Simulation summary

pyrochlore Pb2Ta2O7 (space group Fd-3m) | HSE06@PBE | theoretical direct band gap: 3.116 eV
Co₄GeSi₃ (space group R3), (0001)-plane biaxial strain: -1% | r²SCAN | E_strain: 2.977 meV/atom | mean in-plane normal stress in the tension-positive convention: -4.376 GPa